With r2SCAN, we obtain for Ti6Sn2ON [C2/m, #12] a magnetic moment per atom of 0.00 μB/atom.

Calculations on ScTaCoRu [P4mm, #99] with r2SCAN yield a magnetic moment per atom of 0.28 μB/atom.

Calculations on LiCuCl4 [P2_1/c, #14] with r²SCAN+rVV10 yield a magnetic moment per atom of 0.00 μB/atom.

Calculations on BaLaMnSnO6 [Cm, #8] with r²SCAN+U yield a magnetic moment per atom of 0.40 μB/atom.

With r2SCAN, we obtain for Sc5Mg4Zr [P4/mmm] a magnetic moment per atom of 0.00 μB/atom.

Calculations on NaTl3Mn2Cl8 [P-3m1] with r²SCAN+U+rVV10 yield a magnetic moment per atom of 0.00 μB/atom.

Calculations on Sr5Si3H [I4/mcm, #140] with r2SCAN yield a magnetic moment per atom of 0.11 μB/atom.

With r²SCAN+rVV10, we obtain for Tl2TcCl4F2 [C2/m] a magnetic moment per atom of 0.00 μB/atom.

With r2SCAN, we obtain for Co6NiPt12 [R-3] a magnetic moment per atom of 0.92 μB/atom.

Calculations on Sc2Zn3Ge [Fmmm, #69] with r2SCAN yield a magnetic moment per atom of 0.08 μB/atom.

Calculations on LiTlMnCl6 [P312, #149] with r²SCAN+U+rVV10 yield a magnetic moment per atom of 0.00 μB/atom.

Calculations on La2CoGe3 [P6/mmm, #191] with r2SCAN yield a magnetic moment per atom of 0.00 μB/atom.

Calculations on SrSc2Ni9 [R-3m, #166] with r2SCAN yield a magnetic moment per atom of 0.19 μB/atom.

Calculations on MnRh5Zn2 [I4/mmm, #139] with r2SCAN yield a magnetic moment per atom of 0.00 μB/atom.

Calculations on MnRhPtGa [Pmmm, #47] with r2SCAN yield a magnetic moment per atom of 0.00 μB/atom.

Calculations on C20H18N4O15P2V4 [P-1, #2] with r²SCAN+rVV10 yield a magnetic moment per atom of 0.00 μB/atom.

With r2SCAN, we obtain for YFe2AlC [Cmcm, #63] a magnetic moment per atom of 0.00 μB/atom.

Calculations on Fr2UF7 [C2/c] with r²SCAN+U yield a magnetic moment per atom of 0.00 μB/atom.

With r2SCAN, we obtain for NbCoAu [I4mm, #107] a magnetic moment per atom of 0.00 μB/atom.

Calculations on CuCoV2O7 [P1, #1] with r²SCAN+U yield a magnetic moment per atom of 0.18 μB/atom.

Calculations on Eu2SiSe4 [P2_1/m, #11] with r²SCAN+rVV10 yield a magnetic moment per atom of 2.00 μB/atom.

With r²SCAN+rVV10, we obtain for Na3Ac2USe6 [C2/m] a magnetic moment per atom of 0.25 μB/atom.

With r2SCAN, we obtain for Rb3KOs2O8 [P-3m1] a magnetic moment per atom of 0.00 μB/atom.

Calculations on TlLaCu2F8 [I422, #97] with r2SCAN yield a magnetic moment per atom of 0.17 μB/atom.

With r2SCAN, we obtain for Ni15Al4Sn [P4/mmm, #123] a magnetic moment per atom of 0.19 μB/atom.

Calculations on LiMoSiO4 [Cmcm, #63] with r²SCAN+U yield a magnetic moment per atom of 0.00 μB/atom.

With r2SCAN, we obtain for TiP3TeO12 [R3c] a magnetic moment per atom of 0.00 μB/atom.

Calculations on Ba3CuPu2O9 [C2/m, #12] with r2SCAN yield a magnetic moment per atom of 0.00 μB/atom.

With r²SCAN+rVV10, we obtain for Rb3Sc2PuS6 [C2/m, #12] a magnetic moment per atom of 0.42 μB/atom.

With r2SCAN, we obtain for LaFeSb2 [Pmma] a magnetic moment per atom of 0.00 μB/atom.

With r2SCAN, we obtain for Ti2CrRh [P4/mmm] a magnetic moment per atom of 0.22 μB/atom.

Calculations on Cs4La3PaS8 [R-3m, #166] with r²SCAN+rVV10 yield a magnetic moment per atom of 0.00 μB/atom.